First-principles data

Compound, Space group, Case, Functional, max. long-lived d moment (PM state) [Bohr magnetons], Largest instantaneous d-shell magnetic moment [Bohr magnetons], m*/m_band
HfTiVTe6, P3m1, -0.8% biaxial strain in the (0001) plane, PBEsol+DMFT, 1.489, 2.301, 2.145